Experiment gives unstrained SrRuO3 (perovskite, Pnma) an ordered moment of 1.4 μB (for Ru, neutron diffraction).
Task: estimate the HSE06 result for tetragonal perovskite SrRuO$_{3}$ [I4/mcm, #140] (-2% uniaxial strain along [001]).
Answer: density of states within about 0.2 eV of the Fermi level 0.188 states/eV per atom, spin polarisation near the Fermi level -100 %, largest spin moment on one atom 1.242 μB, energy relative to the unstrained cell 4.040 meV/atom and uniaxial stress, positive in tension -5.184 GPa